1. glassy Hf0.79Al0.21OxNy (N/(N+O) = 0.07): r2SCAN+rVV10 (remark: a learned potential made the glass; this method failed its lab check; its conductivities tend to be low) Allen-Feldman thermal conductivity (100 K) 0.392 W/(m K), Allen-Feldman thermal conductivity (150 K) 0.550 W/(m K), Allen-Feldman thermal conductivity (200 K) 0.675 W/(m K), Allen-Feldman thermal conductivity (250 K) 0.769 W/(m K), Allen-Feldman thermal conductivity (400 K) 0.926 W/(m K), Allen-Feldman thermal conductivity (500 K) 0.976 W/(m K)
2. glassy Al0.51Si0.49OxNy (N/(N+O) = 0.37): r2SCAN+rVV10 (remark: a learned potential made the glass; this method failed its lab check; its conductivities tend to be low) Allen-Feldman thermal conductivity (100 K) 0.492 W/(m K), Allen-Feldman thermal conductivity (150 K) 0.769 W/(m K), Allen-Feldman thermal conductivity (200 K) 0.978 W/(m K), Allen-Feldman thermal conductivity (250 K) 1.13 W/(m K), Allen-Feldman thermal conductivity (400 K) 1.40 W/(m K), Allen-Feldman thermal conductivity (500 K) 1.50 W/(m K)
3. glassy Ta2O5-HfO2-Al2O3-Nb2O5 (38.1 mol% Ta2O5, 11.9 mol% Al2O3 and 8.7 mol% Nb2O5, balance HfO2): r2SCAN+rVV10 (remark: a learned potential made the glass; this method failed its lab check; its conductivities tend to be low) Allen-Feldman thermal conductivity (100 K) 0.358 W/(m K), Allen-Feldman thermal conductivity (150 K) 0.484 W/(m K), Allen-Feldman thermal conductivity (200 K) 0.579 W/(m K), Allen-Feldman thermal conductivity (250 K) 0.649 W/(m K), Allen-Feldman thermal conductivity (400 K) 0.772 W/(m K), Allen-Feldman thermal conductivity (500 K) 0.813 W/(m K)
4. glassy Ge30Sb16Se6Te48: r2SCAN+rVV10 (remark: a learned potential made the glass; this method failed its lab check; its conductivities tend to be low) Allen-Feldman thermal conductivity (600 K) 0.157 W/(m K)